Calculated properties

[DD-RSH-CAM] alpha-aluminium fluoride, Ir_Al center (remark: this charge state isn't settled): distance from the Ir atom to its nearest neighbour, F (charge +1) = 1.88 Å, displacement of the Ir atom from the lattice site (charge +1) = 0.00 Å, distance from the Ir atom to its nearest neighbour, F (charge 0) = 1.95 Å, displacement of the Ir atom from the lattice site (charge 0) = 0.00 Å, distance from the Ir atom to its nearest neighbour, F (charge -1) = 2.00 Å, displacement of the Ir atom from the lattice site (charge -1) = 0.01 Å